## hydrolysis of the Si–Si bond in the SiGe cluster model SiF3-Si(SiH3)(GeH3)2 in aqueous solution, associative mechanism, in pure water, 3 extra water molecules treated explicitly
r2SCAN-D4/SMD//B3LYP-D4 results
remark: this method missed its lab check; the change with temperature is unreliable
lg(k/s⁻¹) per bond from Eyring theory in pure H2O at 80 °C: 1.7
lg(k/s⁻¹) per bond from Eyring theory in pure H2O at 160 °C: 2.2

## H3PO4-mediated Si–N bond breaking with H3O⁺ participation in the Si(NH2)2(OH)-NH2 cluster model of SiN_x in aqueous media, 3 additional explicit water molecules, 1 M preassociated etchant, associative pathway
r2SCAN-D4/SMD//B3LYP-D4 results
remark: this method missed its lab check; the change with temperature is unreliable; ωB97M-V's Si-N barriers are far below those from measured etch rates
log₁₀(k_TST/s⁻¹) per bond (80 °C, [preassociated etchant] = 1 M): 6.8
log₁₀(k_TST/s⁻¹) per bond (160 °C, [preassociated etchant] = 1 M): 8.2

## aqueous cleavage of the Si-N bond of Si(OPO(OH)2)(OH)2-NHSiH3 (a cluster model of nitride in phosphoric acid) by HF2⁻ with NH4⁺, 3 additional explicit water molecules, 1 M preassociated etchant, associative pathway
ωB97M-V/C-PCM//B3LYP-D4 results
remark: this method missed its lab check; the change with temperature is unreliable; ωB97M-V's Si-N barriers are far below those from measured etch rates
log₁₀(k_TST/s⁻¹) per bond (80 °C, [preassociated etchant] = 1 M): 6.6

## Si–C scission (cluster: Si(OH)3-CH3, model for: low-k OSG, etchant: aq. OH⁻), extra explicit waters: 4, etchant: 1 M, mechanism: associative
r2SCAN-D4/SMD//B3LYP-D4 results
remark: this method missed its lab check; the change with temperature is unreliable; B3LYP-D4 and ωB97M-V disagree, so the saddle may be misplaced
log10(k_Eyring/s⁻¹) per bond at 80 °C with 1 mol/L etchant: -7.6

## Ge-Ge bond-breaking attack of OH⁻(aq) on the Ge(OH)2F-GeH3 cluster model of germanium, extra explicit waters: 3, etchant: 1 M, mechanism: associative
LC-ωPBE-D3(BJ)/SMD//B3LYP-D4 results
remark: this method missed its lab check; the change with temperature is unreliable; ωB97M-V's barriers for Ge and SiGe are far above those from measured etch rates
log10(k_Eyring/s⁻¹) per bond at 80 °C with 1 mol/L etchant: -2.3

## aqueous oxidation of the Si-H bond of Si-H at a corner of a ten-atom cage cut from silicon and capped with H, as on a (111) face (a cluster model of silicon) by H2O2 with HF, 3 extra explicit H2O, preassociated etchant at 1 mol/L, concerted oxidation
LC-ωPBE-D3(BJ)/SMD//B3LYP-D4 results
remark: this method missed its lab check; the change with temperature is unreliable
log₁₀(k_TST/s⁻¹) per bond (80 °C, [preassociated etchant] = 1 M): -13.3

## the aqueous cleavage of the B-N bond of B(NH2)2-NHB(NH2)2 (a cluster model of boron nitride) by OH⁻, 3 further explicit waters, etchant at 1 mol/L, associative path
DLPNO-CCSD(T)/CBS//B3LYP-D4 plus ωB97M-V/SMD solvation results
remark: this method missed its lab check; the change with temperature is unreliable
log10(k_Eyring/s⁻¹) per bond at 80 °C with 1 mol/L etchant: -3.9

## the aqueous cleavage of the Si-N bond of Si(NH2)2F-NHSiH3 (a cluster model of silicon nitride) by H3PO4, 6 further explicit waters, etchant at 1 mol/L, associative path
r2SCAN-D4/SMD//B3LYP-D4 results
remark: this method missed its lab check; the change with temperature is unreliable; probably overstates the barrier, as another protonated group would leave first; ωB97M-V's Si-N barriers are far below those from measured etch rates
log10(k_Eyring/s⁻¹) per bond at 160 °C with 1 mol/L etchant: 8.5